| Crystal | Space group | Case | Method | Remark | Result |
|---|---|---|---|---|---|
| diamond cubic Si | Fd-3m | Au on Si's site next to interstitial Si, charge -1 | r²SCAN | such values missed their lab check; one k-point can split like atoms by about 0.3 eV; the frozen core may make Si's shifts 10 to 20% too large | initial-state chemical shift of the Si 2p binding energy with respect to the defect-free host, averaged over 3 atoms located 4.6 Å from the center of the defect -0.41 eV; initial-state chemical shift of the Si 2p binding energy with respect to the defect-free host, averaged over 3 atoms located 5.5 Å from the center of the defect -0.36 eV |
| β-trisilicon tetranitride | - | carbon dopant on a nitrogen site adjacent to a boron dopant on a silicon site, 0 charge state, on the 3-fold coordinated N site (N–Si = 1.73 Å) | r²SCAN | such values missed their lab check; the frozen core may make Si's shifts 10 to 20% too large | initial-state chemical shift of the Si 2p binding energy with respect to the defect-free host, averaged over 2 atoms located 2.4 Å from the center of the defect -0.19 eV; initial-state Si 2p core-level binding energy shift relative to the pristine crystal for an atom 2.6 Å from the defect center 0.16 eV; silicon 2p initial-state core-level shift (CLS) in binding energy with respect to the pristine crystal, for the one atom with the lower value among 2 inequivalent types 3.2 Å from the center of the defect -0.26 eV; initial-state chemical shift of the silicon 2p binding energy, referenced to the perfect lattice, for the atom with the higher value of 2 distinct kinds lying 3.2 Å from the centre of the defect -0.16 eV; initial-state Si 2p core-level binding energy shift relative to the pristine crystal for an atom 3.4 Å from the defect center -0.33 eV; initial-state chemical shift of the Si 2p binding energy with respect to the defect-free host, averaged over 2 atoms located 3.5 Å from the center of the defect 0.48 eV |
| α-quartz silicon(IV) oxide | P3$_{2}$21 | interstitial fluorine atom adjacent to a nitrogen dopant on an oxygen site, q = 0 | r²SCAN | such values missed their lab check; the frozen core may make Si's shifts 10 to 20% too large | initial-state Si 2p core-level binding energy shift relative to the pristine crystal for an atom 2.0 Å from the defect center -0.10 eV; initial-state Si 2p core-level binding energy shift relative to the pristine crystal for an atom 2.1 Å from the defect center -0.11 eV; initial-state Si 2p core-level binding energy shift relative to the pristine crystal for an atom 3.2 Å from the defect center 0.01 eV; initial-state Si 2p core-level binding energy shift relative to the pristine crystal for an atom 3.7 Å from the defect center -0.03 eV |
| 4H-carborundum | P6$_{3}$mc | interstitial hydrogen atom adjacent to antisite silicon on the carbon sublattice, 4H polytype, -1 charge state, C site with 4 Si neighbors at 1.89 Å | r²SCAN | such values missed their lab check; the frozen core may make Si's shifts 10 to 20% too large | initial-state Si 2p core-level binding energy shift relative to the pristine crystal for an atom 0.3 Å from the defect center -1.21 eV; initial-state Si 2p core-level binding energy shift relative to the pristine crystal for an atom 1.9 Å from the defect center -3.45 eV; initial-state chemical shift of the Si 2p binding energy with respect to the defect-free host, averaged over 2 atoms located 3.0 Å from the center of the defect -0.49 eV; initial-state Si 2p core-level binding energy shift relative to the pristine crystal for an atom 3.1 Å from the defect center -0.38 eV; initial-state chemical shift of the Si 2p binding energy with respect to the defect-free host, averaged over 2 atoms located 3.3 Å from the center of the defect -0.95 eV; initial-state Si 2p core-level binding energy shift relative to the pristine crystal for an atom 3.4 Å from the defect center -0.89 eV |
| Si2N2O | Cmc21 | B on Si's site next to O on N's site, charge 0 | r²SCAN | such values missed their lab check; the frozen core may make Si's shifts 10 to 20% too large | initial-state Si 2p core-level binding energy shift relative to the pristine crystal for an atom 2.4 Å from the defect center 0.22 eV; initial-state Si 2p core-level binding energy shift relative to the pristine crystal for an atom 2.5 Å from the defect center 0.19 eV; initial-state Si 2p core-level binding energy shift relative to the pristine crystal for an atom 2.8 Å from the defect center 0.13 eV; initial-state Si 2p core-level binding energy shift relative to the pristine crystal for an atom 2.9 Å from the defect center 0.11 eV; initial-state Si 2p core-level binding energy shift relative to the pristine crystal for an atom 3.4 Å from the defect center -0.03 eV; silicon 2p initial-state core-level shift (CLS) in binding energy with respect to the pristine crystal, for the one atom with the lower value among 2 inequivalent types 3.5 Å from the center of the defect -0.13 eV |